DFT results

loss of one H atom from adsorbed CCHCH2CCCH2CH2CO to the Ru(0001) surface, leaving CCHCHCCCH2CH2CO* and H* by rev-vdW-DF2 -> C–H distance in the transition state, breaking bond 1.54 Å, ν_imag of the transition state (magnitude, slab frozen) 903 cm-1, q_ads(TS), net Bader charge -1.53 e, ΔE_ZPE‡ for the forward reaction -0.19 eV